acetylacetone in its enol form on bare Mo(110), adsorbed without dissociation, 0.89/nm² / vdW-DF2 / shortest bond from adsorbate O to surface Mo 2.10 Å